Simulation summary

Compound	Space group	Theory	Result
K3YSb2Se6	C2/m	r²SCAN+rVV10	number of 3p electrons per potassium atom in filled states 6.0; barycentre of the filled part of the K 3p band referenced to the valence band edge E<sub>v</sub> -13.71 eV; number of 4d electrons per yttrium atom in filled states 1.7; number of 5s electrons per antimony atom in filled states 2.0; barycentre of the filled part of the Sb 5s band referenced to the valence band edge E<sub>v</sub> -7.86 eV; number of 5p electrons per antimony atom in filled states 2.3
BiGe5Te4	I4/mmm	r²SCAN+rVV10	number of 4s electrons per germanium atom in filled states 1.8; occupied Ge 4s band centre relative to E<sub>F</sub> -7.65 eV; number of 4p electrons per germanium atom in filled states 2.3; number of 6s electrons per bismuth atom in filled states 1.7; occupied Bi 6s band centre relative to E<sub>F</sub> -10.78 eV; number of 6p electrons per bismuth atom in filled states 3.0
AcNpTiO<sub>6</sub>	P312, #149	r²SCAN+U	number of 5f electrons per neptunium atom in filled states 3.6; barycentre of the filled part of the Np 5f band referenced to the valence band edge E<sub>v</sub> -1.75 eV; number of 3d electrons per titanium atom in filled states 1.9; barycentre of the filled part of the Ti 3d band referenced to the valence band edge E<sub>v</sub> -4.17 eV; number of 2p electrons per oxygen atom in filled states 4.7; barycentre of the filled part of the O 2p band referenced to the valence band edge E<sub>v</sub> -3.34 eV
C<sub>18</sub>H<sub>6</sub>S<sub>3</sub>	P2<sub>1</sub>, #4	r²SCAN+rVV10	number of 2p electrons per carbon atom in filled states 3.0; number of 1s electrons per hydrogen atom in filled states 0.7; barycentre of the filled part of the H 1s band referenced to the valence band edge E<sub>v</sub> -6.54 eV; number of 3p electrons per sulfur atom in filled states 4.0; barycentre of the filled part of the S 3p band referenced to the valence band edge E<sub>v</sub> -3.82 eV
BiGeSbO<sub>6</sub>	P312, #149	DFT-r2SCAN	number of 4p electrons per germanium atom in filled states 0.9; barycentre of the filled part of the Ge 4p band referenced to the valence band edge E<sub>v</sub> -5.07 eV; number of 5s electrons per antimony atom in filled states 0.7; barycentre of the filled part of the Sb 5s band referenced to the valence band edge E<sub>v</sub> -8.58 eV; number of 5p electrons per antimony atom in filled states 1.1; barycentre of the filled part of the Sb 5p band referenced to the valence band edge E<sub>v</sub> -5.16 eV
CsRb<sub>6</sub>Au<sub>2</sub>O	P1, #1	DFT-r2SCAN	number of 5p electrons per cesium atom in filled states 6.0; occupied Cs 5p band centre relative to E<sub>F</sub> -10.86 eV; number of 4p electrons per rubidium atom in filled states 6.0; occupied Rb 4p band centre relative to E<sub>F</sub> -12.89 eV; number of 5d electrons per gold atom in filled states 9.9; occupied Au 5d band centre relative to E<sub>F</sub> -3.96 eV
MnIn<sub>2</sub>IO<sub>8</sub>	Cmmm, #65	DFT-r2SCAN	number of 5p electrons per iodine atom in filled states 1.4; barycentre of the filled part of the I 5p band referenced to the valence band edge E<sub>v</sub> -7.37 eV; number of 2p electrons per oxygen atom in filled states 4.9; barycentre of the filled part of the O 2p band referenced to the valence band edge E<sub>v</sub> -3.29 eV
Li<sub>2</sub>TlInCl<sub>6</sub>	R-3, #148	r²SCAN+rVV10	number of 3p electrons per chlorine atom in filled states 5.5; barycentre of the filled part of the Cl 3p band referenced to the valence band edge E<sub>v</sub> -1.61 eV
TlMgNpCl<sub>6</sub>	P-31c, #163	r²SCAN+U	number of 3p electrons per chlorine atom in filled states 5.5; barycentre of the filled part of the Cl 3p band referenced to the valence band edge E<sub>v</sub> -3.08 eV
LaAgSe2	Pm	r²SCAN+rVV10	number of 4d electrons per silver atom in filled states 9.8; barycentre of the filled part of the Ag 4d band referenced to the valence band edge E<sub>v</sub> -3.84 eV; number of 5d electrons per lanthanum atom in filled states 1.8; number of 4f electrons per lanthanum atom in filled states 0.2; barycentre of the filled part of the La 4f band referenced to the valence band edge E<sub>v</sub> -1.70 eV; number of 4p electrons per selenium atom in filled states 4.7
Nb4MnRu5	C2/m	DFT-r2SCAN	number of 4d electrons per niobium atom in filled states 4.1; occupied Nb 4d band centre relative to E<sub>F</sub> -3.20 eV; number of 3d electrons per manganese atom in filled states 5.7; occupied Mn 3d band centre relative to E<sub>F</sub> -2.55 eV; number of 4d electrons per ruthenium atom in filled states 7.3; occupied Ru 4d band centre relative to E<sub>F</sub> -3.05 eV
PbHgNpCl<sub>6</sub>	P-31c, #163	r²SCAN+rVV10	number of 5f electrons per neptunium atom in filled states 3.8; barycentre of the filled part of the Np 5f band referenced to the valence band edge E<sub>v</sub> -1.67 eV; number of 3p electrons per chlorine atom in filled states 5.3; barycentre of the filled part of the Cl 3p band referenced to the valence band edge E<sub>v</sub> -3.37 eV
YTaCo<sub>2</sub>Sb<sub>2</sub>	Pmn2<sub>1</sub>, #31	DFT-r2SCAN	number of 4d electrons per yttrium atom in filled states 2.4; barycentre of the filled part of the Y 4d band referenced to the valence band edge E<sub>v</sub> -2.13 eV; number of 5d electrons per tantalum atom in filled states 4.0; barycentre of the filled part of the Ta 5d band referenced to the valence band edge E<sub>v</sub> -2.31 eV; number of 3d electrons per cobalt atom in filled states 8.1; barycentre of the filled part of the Co 3d band referenced to the valence band edge E<sub>v</sub> -1.32 eV
MnAu<sub>4</sub>Al<sub>2</sub>	I4/mmm, #139	DFT-r2SCAN	number of 3d electrons per manganese atom in filled states 5.5; occupied Mn 3d band centre relative to E<sub>F</sub> -3.40 eV; number of 5d electrons per gold atom in filled states 9.7; occupied Au 5d band centre relative to E<sub>F</sub> -5.20 eV; number of 3p electrons per aluminum atom in filled states 2.5; occupied Al 3p band centre relative to E<sub>F</sub> -4.41 eV
Na<sub>5</sub>TaO<sub>5</sub>	C2/c, #15	DFT-r2SCAN	number of 5d electrons per tantalum atom in filled states 2.5; barycentre of the filled part of the Ta 5d band referenced to the valence band edge E<sub>v</sub> -3.03 eV; number of 2p electrons per oxygen atom in filled states 5.1; barycentre of the filled part of the O 2p band referenced to the valence band edge E<sub>v</sub> -1.65 eV
Cs<sub>2</sub>RbTlI<sub>4</sub>	P2/m, #10	r²SCAN+rVV10	number of 6p electrons per thallium atom in filled states 0.9; number of 5p electrons per iodine atom in filled states 5.6; barycentre of the filled part of the I 5p band referenced to the valence band edge E<sub>v</sub> -0.86 eV
Ta<sub>2</sub>MnRu<sub>3</sub>	P4/mmm, #123	DFT-r2SCAN	number of 5d electrons per tantalum atom in filled states 3.7; occupied Ta 5d band centre relative to E<sub>F</sub> -3.68 eV; number of 3d electrons per manganese atom in filled states 5.5; occupied Mn 3d band centre relative to E<sub>F</sub> -2.83 eV; number of 4d electrons per ruthenium atom in filled states 7.4; occupied Ru 4d band centre relative to E<sub>F</sub> -3.20 eV
CaLaGa<sub>4</sub>	Immm, #71	DFT-r2SCAN	number of 4p electrons per gallium atom in filled states 2.4; occupied Ga 4p band centre relative to E<sub>F</sub> -2.35 eV
Ba<sub>3</sub>YIr<sub>2</sub>O<sub>9</sub>	P-3m1, #164	DFT-r2SCAN	number of 5p electrons per barium atom in filled states 5.9; occupied Ba 5p band centre relative to E<sub>F</sub> -12.23 eV; number of 4d electrons per yttrium atom in filled states 1.3; occupied Y 4d band centre relative to E<sub>F</sub> -4.09 eV; number of 5d electrons per iridium atom in filled states 6.5; occupied Ir 5d band centre relative to E<sub>F</sub> -4.34 eV
SnNTe	P2<sub>1</sub>/c, #14	r²SCAN+rVV10	number of 5s electrons per tin atom in filled states 1.9; barycentre of the filled part of the Sn 5s band referenced to the valence band edge E<sub>v</sub> -6.41 eV; number of 5p electrons per tin atom in filled states 1.9; barycentre of the filled part of the Sn 5p band referenced to the valence band edge E<sub>v</sub> -3.44 eV; number of 2p electrons per nitrogen atom in filled states 3.0; barycentre of the filled part of the N 2p band referenced to the valence band edge E<sub>v</sub> -7.92 eV
ScCoRuSi<sub>2</sub>	I-4m2, #119	DFT-r2SCAN	number of 3p electrons per silicon atom in filled states 2.9; occupied Si 3p band centre relative to E<sub>F</sub> -3.81 eV
LaNiPtAl<sub>5</sub>	Imm2, #44	DFT-r2SCAN	number of 5d electrons per platinum atom in filled states 9.0; occupied Pt 5d band centre relative to E<sub>F</sub> -4.67 eV; number of 3p electrons per aluminum atom in filled states 2.2; occupied Al 3p band centre relative to E<sub>F</sub> -3.65 eV
BaZn<sub>2</sub>Ti<sub>2</sub>O<sub>7</sub>	Imm2, #44	DFT-r2SCAN	number of 5p electrons per barium atom in filled states 5.9; barycentre of the filled part of the Ba 5p band referenced to the valence band edge E<sub>v</sub> -10.81 eV; number of 3d electrons per zinc atom in filled states 9.9; barycentre of the filled part of the Zn 3d band referenced to the valence band edge E<sub>v</sub> -4.75 eV; number of 3d electrons per titanium atom in filled states 2.0; barycentre of the filled part of the Ti 3d band referenced to the valence band edge E<sub>v</sub> -3.35 eV
Ba<sub>3</sub>CeScS<sub>6</sub>	R-3c, #167	r²SCAN+rVV10	number of 5p electrons per barium atom in filled states 6.0; barycentre of the filled part of the Ba 5p band referenced to the valence band edge E<sub>v</sub> -13.43 eV; number of 5d electrons per cerium atom in filled states 1.9; number of 4f electrons per cerium atom in filled states 1.2; barycentre of the filled part of the Ce 4f band referenced to the valence band edge E<sub>v</sub> -0.35 eV; number of 3d electrons per scandium atom in filled states 1.6
NbNi3P2	Pm	DFT-r2SCAN	number of 4d electrons per niobium atom in filled states 4.5; occupied Nb 4d band centre relative to E<sub>F</sub> -3.42 eV; number of 3d electrons per nickel atom in filled states 8.9; occupied Ni 3d band centre relative to E<sub>F</sub> -2.43 eV; number of 3p electrons per phosphorus atom in filled states 3.7; occupied P 3p band centre relative to E<sub>F</sub> -5.57 eV
SmRh<sub>3</sub>B	Pm-3m, #221	DFT-r2SCAN	number of 5d electrons per samarium atom in filled states 2.1; occupied Sm 5d band centre relative to E<sub>F</sub> -2.66 eV; number of 4d electrons per rhodium atom in filled states 8.3; occupied Rh 4d band centre relative to E<sub>F</sub> -2.48 eV; number of 2p electrons per boron atom in filled states 2.4; occupied B 2p band centre relative to E<sub>F</sub> -4.24 eV
Pd<sub>2</sub>Pt<sub>3</sub>Zn	Fddd, #70	DFT-r2SCAN	number of 4d electrons per palladium atom in filled states 9.4; occupied Pd 4d band centre relative to E<sub>F</sub> -2.72 eV; number of 5d electrons per platinum atom in filled states 9.0; occupied Pt 5d band centre relative to E<sub>F</sub> -3.27 eV; number of 3d electrons per zinc atom in filled states 10; occupied Zn 3d band centre relative to E<sub>F</sub> -7.09 eV
In<sub>6</sub>SnBr<sub>8</sub>	R-3, #148	r²SCAN+rVV10	number of 4p electrons per bromine atom in filled states 5.3; barycentre of the filled part of the Br 4p band referenced to the valence band edge E<sub>v</sub> -2.60 eV
ScPd<sub>9</sub>Al<sub>2</sub>	P4/mmm, #123	DFT-r2SCAN	number of 3d electrons per scandium atom in filled states 1.7; occupied Sc 3d band centre relative to E<sub>F</sub> -2.49 eV; number of 4d electrons per palladium atom in filled states 9.3; occupied Pd 4d band centre relative to E<sub>F</sub> -2.79 eV; number of 3p electrons per aluminum atom in filled states 1.9; occupied Al 3p band centre relative to E<sub>F</sub> -3.90 eV
C<sub>3</sub>H<sub>6</sub>N<sub>2</sub>O	I4<sub>1</sub>/a, #88	r²SCAN+rVV10	number of 2p electrons per carbon atom in filled states 2.5; barycentre of the filled part of the C 2p band referenced to the valence band edge E<sub>v</sub> -5.47 eV; number of 1s electrons per hydrogen atom in filled states 0.6; barycentre of the filled part of the H 1s band referenced to the valence band edge E<sub>v</sub> -6.10 eV; number of 2p electrons per oxygen atom in filled states 4.7; barycentre of the filled part of the O 2p band referenced to the valence band edge E<sub>v</sub> -2.87 eV
SrPt<sub>2</sub>B<sub>2</sub>C	I4/mmm, #139	DFT-r2SCAN	number of 5d electrons per platinum atom in filled states 8.9; occupied Pt 5d band centre relative to E<sub>F</sub> -4.20 eV; number of 2p electrons per boron atom in filled states 2.5; occupied B 2p band centre relative to E<sub>F</sub> -5.32 eV; number of 2p electrons per carbon atom in filled states 3.6; occupied C 2p band centre relative to E<sub>F</sub> -3.86 eV
GdScO<sub>2</sub>	R-3m, #166	DFT-r2SCAN	number of 2p electrons per oxygen atom in filled states 4.9; barycentre of the filled part of the O 2p band referenced to the valence band edge E<sub>v</sub> -5.10 eV